Computed values

Within DFT-PBEsol, orthorhombic PtPdSn₈ (space group C222, orthorhombic) is found to have a formation energy of -0.31 eV/atom.
SnGeTe2 (space group Cm) (-0.5% biaxial strain in the (100) plane) was studied in DFT (LDA), where its volume equals 27.8 Å³/atom.
hexagonal Mg₂Ni was studied in DFT (LDA), where its lattice constant a equals 5.077 Å, its lattice constant c equals 12.90 Å, its density equals 3.712 g/cm³, its mean distance to the nearest neighbour equals 2.583 Å and its shortest distance from Ni to another atom equals 2.538 Å. Measurements on Mg2Ni (P6222) find a = 5.205, c = 13.236 Å and a density of 3.46 g/cm³ (Mg2Ni type).
Within DFT-PBE, SiWO5 (space group Pm) (remark: doubtful) is found to have a hole mass (harmonic mean over directions) of 3.673 m_e.